First-principles data

C8H18P2O4 (C2/m) was studied in r2SCAN+D3(BJ) (remark: doubtful), where its reciprocal of the direction-averaged inverse hole effective mass equals 4.445 m0.
RbLiCuAs (P2_1/m, No. 11) (+3% equibiaxial strain in (001)) was studied in DFT-PBEsol, where its reciprocal of the direction-averaged inverse hole effective mass equals 0.852 m0, its elastic strain energy equals 6.398 meV atom⁻¹ and its avg. in-plane stress (+ = tension) equals 1.340 GPa.